crystal & symmetry & case & theory & result \\
\hline
Cd4SSeTe2 & Pm & -1.2% (001) biaxial strain & DFT (PBEsol) & longest distance from Cd to its first shell of neighbours 2.803 Å; strain normal to the (001) plane 1.329 % \\
CdTiH3F3 & Pmmm & +2.4% uniaxial strain along [010] & DFT (PBEsol) & longest distance from Cd to its first shell of neighbours 1.956 Å; mean transverse strain -0.116 % \\
Cd3SbAs & Cmme & at p = 1.5 GPa & DFT (PBEsol) & longest distance from Cd to its first shell of neighbours 3.504 Å; change in volume -3.860 % \\
CdHgTe2 & Pmc21 & +2.4% uniaxial strain along [100] & r2SCAN meta-GGA & longest distance from Cd to its first shell of neighbours 2.853 Å; mean transverse strain -0.830 % \\
Zn2CdMgS4 & Pm & +3% (001) biaxial strain & DFT (PBE) & longest distance from Cd to its first shell of neighbours 2.576 Å; strain normal to the (001) plane -2.222 % \\
cadmium metastannate (CdSnO3) & C2/m & -1% (010) biaxial strain & DFT (PBE) & longest distance from Cd to its first shell of neighbours 2.239 Å; strain normal to the (010) plane 0.657 % \\
MnCdTe2 & Cm & -1.5% [010] uniaxial strain & DFT (PBEsol) & longest distance from Cd to its first shell of neighbours 2.799 Å; mean transverse strain 0.551 % \\
CdHg2Zn3O6 & Cm & -3% biaxial strain in the (100) plane & DFT (PBEsol) & longest distance from Cd to its first shell of neighbours 2.239 Å; strain normal to the (100) plane 3.288 % \\
HgCd5S6 & Cm & +0.5% (001) biaxial strain & DFT (PBEsol) & longest distance from Cd to its first shell of neighbours 2.533 Å; strain normal to the (001) plane -0.466 % \\
CdNaSb & Pnma & +0.8% (001) biaxial strain & DFT (PBEsol) & longest distance from Cd to its first shell of neighbours 2.968 Å; strain normal to the (001) plane -0.668 % \\
MnCdO2 & C2/m & -0.8% [100] uniaxial strain & DFT (PBE) & longest distance from Cd to its first shell of neighbours 2.409 Å; mean transverse strain 0.253 % \\
Sn2MgCd3O8 & Pm & -2% (100) biaxial strain & DFT (PBEsol) & longest distance from Cd to its first shell of neighbours 2.433 Å; strain normal to the (100) plane 1.739 % \\
CdRbGeAs2 & P-1 & -3.6% [100] uniaxial strain & DFT (PBE) & longest distance from Cd to its first shell of neighbours 3.267 Å; mean transverse strain 0.744 % \\
CdSn3O4 & Pmm2 & - & r2SCAN+D3(BJ) & longest distance from Cd to its first shell of neighbours 2.339 Å \\
thortveitite-type cadmium pyroarsenate & C2/m & -3.6% [001] uniaxial strain & DFT (PBEsol) & longest distance from Cd to its first shell of neighbours 2.342 Å; mean transverse strain 1.489 % \\
CdCuZnTe3 & Imm2 & +0.5% uniaxial strain along [010] & DFT (PBEsol) & longest distance from Cd to its first shell of neighbours 2.792 Å; mean transverse strain -0.191 % \\
Zn3CdMg2O6 & Cm & -0.75% [001] uniaxial strain & r2SCAN meta-GGA & longest distance from Cd to its first shell of neighbours 2.174 Å; mean transverse strain 0.282 % \\
HgCdSTe & P2 & +1.5% (100) biaxial strain & DFT (PBE) & longest distance from Cd to its first shell of neighbours 2.648 Å; strain normal to the (100) plane -1.222 % \\
CdPTe3 & C2/m & +2.4% (001) biaxial strain & PBE+D3(BJ) & longest distance from Cd to its first shell of neighbours 3.055 Å; strain normal to the (001) plane -1.297 % \\
CdMg2O3 & Immm & +1.5% (001) biaxial strain & DFT (PBEsol) & longest distance from Cd to its first shell of neighbours 2.327 Å; strain normal to the (001) plane -0.921 % \\
Cd3Sn5O8 & Cm & -1.2% (001) biaxial strain & rVV10 & longest distance from Cd to its first shell of neighbours 2.710 Å; strain normal to the (001) plane 2.089 % \\
CdMnS2 & Cm & -1.2% uniaxial strain along [100] & DFT (PBE) & longest distance from Cd to its first shell of neighbours 2.567 Å; mean transverse strain 0.407 % \\
SnCdSi2O6 & C2/c & +2.4% (001) biaxial strain & r2SCAN meta-GGA & longest distance from Cd to its first shell of neighbours 2.515 Å; strain normal to the (001) plane -1.284 % \\
ZnSnCd2O4 & Pmm2 & - & PBE+D3(BJ) & longest distance from Cd to its first shell of neighbours 2.235 Å \\
Cd4ZrCaSb4 & P2/m & -0.5% (001) biaxial strain & DFT (PBEsol) & longest distance from Cd to its first shell of neighbours 3.156 Å; strain normal to the (001) plane 0.582 % \\
BeCd4Se2Te3 & Cm & +1% uniaxial strain along [001] & r2SCAN meta-GGA & longest distance from Cd to its first shell of neighbours 2.846 Å; mean transverse strain -0.391 % \\
ordered CdS0.75Se0.25 & Amm2 & - & DFT (PBE) & longest distance from Cd to its first shell of neighbours 2.660 Å \\
Sn5CdSe6 & Cmm2 & +0.5% [010] uniaxial strain & rVV10 & longest distance from Cd to its first shell of neighbours 2.734 Å; mean transverse strain -0.197 % \\
MnCdSeTe & Cm & -1.5% [100] uniaxial strain & DFT (PBEsol) & longest distance from Cd to its first shell of neighbours 2.804 Å; mean transverse strain 0.522 % \\
CdYRbN2 & P222 & -1.2% (100) biaxial strain & DFT (PBEsol) & longest distance from Cd to its first shell of neighbours 2.364 Å; strain normal to the (100) plane 0.174 % \\